Formula	Space group	Case	Method	Result	measured
intermetallic Sc4Pd2AuZn	R-3m, no. 166	-	r2SCAN	PDOS(EF) of scandium 3d orbitals per eV per atom of Sc 0.76; PDOS(EF) of palladium 4d orbitals per eV per atom of Pd 0.20; PDOS(EF) of gold 5d orbitals per eV per atom of Au 0.11; PDOS(EF) of zinc 3d orbitals per eV per atom of Zn 0.012	-
intermetallic La2CoAu	R-3m, no. 166	-	r2SCAN	electronic density of states at the Fermi level N(EF) 0.41 per eV per atom	-
Ca4Ru6O19	I23	-	r2SCAN	elastic tensor component C11 210 GPa; elastic tensor component C12 53.9 GPa; elastic tensor component C44 21.7 GPa	-
sodium barium lead oxide (Na2BaPbO4)	I-42m, no. 121	-	r2SCAN	Vzz at the Na nucleus 2.59 ×10²¹ V/m²; asymmetry parameter of the electric field gradient at Na 0.00; size of the Na NMR quadrupolar coupling CQ 6.50 MHz; highest ν_NQR(Na) 3.25 MHz; Vzz at the Ba nucleus 3.64 ×10²¹ V/m²; asymmetry parameter of the electric field gradient at Ba 0.00	-
thallium silver iodide (Tl3AgI5)	P-62c, no. 190	-	r2SCAN+rVV10	electron mass parallel to the c-axis 0.096 mₑ	-
W5CrIr6	Immm	-	r2SCAN	average partial charge on tungsten by Bader partitioning 0.92 e; average partial charge on chromium by Bader partitioning 0.93 e; average partial charge on iridium by Bader partitioning -0.92 e	-
potassium cadmium chromium chloride (KCdCrCl6)	P-31c, no. 163	-	r2SCAN+U+rVV10	E_above_hull 26 meV/atom; D_calc 2.85 g/cm³	-
copper gold selenide (Cu8AuSe6)	R-3, no. 148	-	r2SCAN	nearest-neighbour bond length d(Cu–Se) 2.40 Å; nearest-neighbour bond length d(Au–Se) 2.73 Å	-
lanthanum cobalt boride (LaCo4B)	P6/mmm, no. 191	-	r2SCAN	D_calc 8.20 g/cm³	-
lithium actinium bismuth oxide (LiAc2BiO6)	P21/c, no. 14	-	r2SCAN	density of states effective mass for electrons 0.78 mₑ; effective conduction band density of states (300 K) 1.7e+19 cm⁻³; energy of the next conduction band above the lowest one 0.73 eV; mh* 1.9 mₑ; effective hole mass for density of states calculations 1.8 mₑ; VB effective density of states at room temperature 6e+19 cm⁻³	-
holmium osmium boride (Ho2OsB6)	Pbam, no. 55	recoil-free γ-ray resonance absorption by osmium-189	r2SCAN	Os isomer shift relative to a ¹⁸⁹Ir source 0.05 mm/s	-
NdCl3·6H2O	P2/c, no. 13	-	r2SCAN+rVV10	E_form -1.41 eV per atom	formation enthalpy -2897 kJ/mol for NdCl3(H2O)6 (298.15 K)
SrAl2B28	P1	-	r2SCAN	electron band mass 1.00 mₑ	-
TlIrP2O8	C2/m, no. 12	-	r2SCAN	volume 14.3 Å3/atom	-
intermetallic Sc8CoCu2	C2/m, no. 12	-	r2SCAN	μ_Co 1.14 μB	-
AuSbSe	Pc, no. 7	-	HSE06	computed energy band gap 0.67 eV	-
Ca2CuGe2Si	Fmmm	-	r2SCAN	elastic tensor component C44 34.6 GPa; elastic tensor component C55 69.5 GPa; elastic tensor component C66 35.0 GPa	-
intermetallic CaMn4In8	I4/mmm, no. 139	-	r2SCAN	plasma frequency ωp 4.33 eV; rms Fermi velocity ⟨v_F²⟩^(1/2) 6.02 ×10⁵ m/s; ρ0 × λ 17.4 ×10⁻¹⁶ Ω m²; ħω_p,min 4.21 eV; maximum plasma energy ħω_p 4.57 eV; product of resistivity and electron mean free path along the most favourable axis 16.2 ×10⁻¹⁶ Ω m²	-
manganese tantalum oxide (Mn4Ta2O9)	Cc, no. 9	-	r2SCAN+U shifted to the HSE06 gap	threshold energy for direct absorption of 1 per micrometer 4.07 eV; computed absorption onset energy minus bandgap 0.08 eV; threshold energy for direct absorption of 10 per micrometer 4.29 eV; direct absorption coefficient at 589 nm 0.00 per μm; maximum theoretical PV efficiency for a 0.5-micrometer-thick absorber (direct absorption only) 0.0 %	-
Mo3Hf3As2P	P-62m, no. 189	-	r2SCAN	reflectance at 450 nm 51 %; reflectance at 550 nm 50 %; reflectance at 633 nm 50 %; reflectance at 650 nm 50 %	-
Mg3Ga3Sn	Cmmm	-	r2SCAN	width of the energy range where the principal components of Re ε differ in sign 0.00 eV; interband ε2 averaged over 800–2500 nm 95	-
lanthanum aluminum silicide (La2AlSi)	P21/m, no. 11	-	r2SCAN	worst-axis resistivity scaling figure of merit ρ0 × λ 194 ×10⁻¹⁶ Ω m²	-
intermetallic AgGa4Al7	P-3m1, no. 164	-	r2SCAN	reflectance at 450 nm 90 %; reflectance at 550 nm 90 %; reflectance at 633 nm 91 %; reflectance at 650 nm 91 %	-
C28H22Cl4O4	P-1, no. 2	-	HSE06	computed energy band gap 1.24 eV	-
rubidium uranium chloride (Rb3UCl6)	P21/c, no. 14	-	r2SCAN+U	E_above_hull 20 meV/atom; D_calc 3.27 g/cm³	-
NbFeNi4	F-43m	-	r2SCAN	volume 11.9 Å3/atom	-
intermetallic Ta2Nb5Ru	Pbam, no. 55	-	r2SCAN	worst-axis resistivity scaling figure of merit ρ0 × λ 11.3 ×10⁻¹⁶ Ω m²	-
CsPb2InCl8	P-1	-	r2SCAN+rVV10	E_above_hull 46 meV/atom; cohesive energy 3.28 eV per atom; D_calc 4.59 g/cm³; ΔHf (incl. SOC) -1.552 eV per atom	-
intermetallic LaCu2In2	C2/m, no. 12	-	r2SCAN	interband ε2 at 0.5 eV 66; interband ε2 at 0.75 eV 43; interband ε2 at 1 eV 25; interband ε2 at 1.25 eV 21; interband ε2 at 1.5 eV 20; interband ε2 at 2 eV 20	-
intermetallic ScAu7Zn5	Imm2, no. 44	-	r2SCAN	plasma frequency ωp 4.79 eV; rms Fermi velocity ⟨v_F²⟩^(1/2) 6.30 ×10⁵ m/s; ρ0 × λ 14.8 ×10⁻¹⁶ Ω m²; ħω_p,min 4.47 eV; maximum plasma energy ħω_p 5.07 eV; product of resistivity and electron mean free path along the most favourable axis 13.6 ×10⁻¹⁶ Ω m²	-
Ce2TaMoN6	P21/c	-	r2SCAN	average partial charge on cerium by Bader partitioning 2.09 e; average partial charge on tantalum by Bader partitioning 2.57 e; average partial charge on molybdenum by Bader partitioning 2.29 e; average partial charge on nitrogen by Bader partitioning -1.51 e	-
calcium yttrium antimonide (CaY5Sb6)	C2/m, no. 12	-	r2SCAN+rVV10	plasma frequency ωp 2.74 eV; rms Fermi velocity ⟨v_F²⟩^(1/2) 6.34 ×10⁵ m/s; ρ0 × λ 43.1 ×10⁻¹⁶ Ω m²; ħω_p,min 2.74 eV; maximum plasma energy ħω_p 2.75 eV; product of resistivity and electron mean free path along the most favourable axis 43.0 ×10⁻¹⁶ Ω m²	-